r2SCAN with HSE06 band edges run on chalcopyrite copper aluminum selenide [I-42d, no. 122], magnesium at the copper position (Mg_Cu), at the defect's most favorable μ limit (remark: further charges may be stable) finished: ΔE_f(q = +1) with the Fermi energy at the VBM = -0.39 eV, ΔE_f(q = 0) with the Fermi energy at the VBM = 1.86 eV, ΔE_f(q = -1) with the Fermi energy at the VBM = 4.38 eV
r2SCAN+rVV10 with HSE06 band edges run on Ag2HgSnTe2S2 [C2, no. 5], missing mercury atom (v_Hg) finished: zero-phonon line energy E_ZPL for capture of an electron by the defect with charge -1 = 0.34 eV, d_FC (electron capture, initial charge state -1) = 0.15 eV, average vibrational quantum for electron capture by a centre of charge -1 = 16 meV, HR factor S, lower limit (e⁻ capture, charge state -1) = 9.3, classical ΔE_b for nonradiative electron capture at charge -1 = 0.06 eV
DFT (r2SCAN) run on Mo3Al8 [C2/m], dilute Si solute (remark: it replaces Al; with a chemical potential of -0.44 eV for the replaced atom) finished: solution energy E_sol (elemental solute reference) = -0.24 eV
r2SCAN+rVV10 run on YbBiCl6 [C2, no. 5] finished: convex hull distance ΔE_hull = 14 meV/atom, cohesion energy = 3.38 eV per atom, theoretical density = 4.14 g/cc, formation energy with SOC = -1.759 eV per atom
DFT (r2SCAN) run on Sr0.75Ba0.25Bi2Ta2O9 [I4/mmm, no. 139], randomly substituted solid solution (remark: The cell didn't keep the structure that is given, since the atoms of one kind of site moved 0.44 Å together, so its values are those of a distorted form) finished: enthalpy of mixing = -18.5 meV/atom, regular-solution interaction parameter = -1.381 eV per shared site, theoretical density = 8.71 g/cc, relative volume of mixing ΔV_mix/V_Vegard = 3.3 %
hybrid DFT (HSE06) run on rutile GeO2 [P42/mnm], interstitial H next to interstitial H finished: binding energy of the complex (> 0 is attractive) for Fermi energy at the valence band edge = -0.26 eV, binding energy of the complex (> 0 is attractive) for Fermi energy at mid-gap = -0.26 eV, binding energy of the complex (> 0 is attractive) for Fermi energy at the conduction band edge = -0.26 eV, binding energy of the complex (> 0 is attractive) for neutral defects = -0.26 eV
hybrid DFT (HSE06) run on Y2(CN2)3 (yttrium cyanamide) [R-3c, no. 167], (01-12)-oriented surface, terminated by N over C, from the bulk band edges finished: electron affinity (EA) = 1.86 eV
hybrid DFT (HSE06) run on monoclinic hafnium(IV) oxide [P2_1/c, no. 14], nitrogen-yttrium pair (N_O–Y_Hf) (remark: the host may rearrange around N_O–Y_Hf(+2); the host may rearrange around N_O–Y_Hf(+1)) finished: (2+/+) defect level above the top of the valence band = 1.66 eV, (2+/+) defect level below the bottom of the conduction band = 4.03 eV
hybrid DFT (HSE06) run on Ba3Al2P4 [Pnma, no. 62], (001)-oriented surface, terminated by P over 2 Al, from the bulk band edges finished: VBM depth below vacuum = 5.24 eV
r2SCAN+rVV10 with HSE06 band edges run on ZnSnSb2 (zinc tin antimonide) [I-42d, no. 122], vanadium at the tin position (remark: further charges may be stable) finished: unpaired electron count at charge -1 = 2
RPA+ on r2SCAN's orbitals run on α-quartz silicon(IV) oxide, fluorine interstitial migration, q = -1 (remark: this method missed its lab check) finished: migration energy along the [0 0 1] direction = 0.27 eV
hybrid DFT (HSE06) run on Rb3TiF7 [P4/mbm], (110) surface, ending in half a plane of Rb2F2 over Rb, from the bulk band edges finished: VBM depth below vacuum = 7.18 eV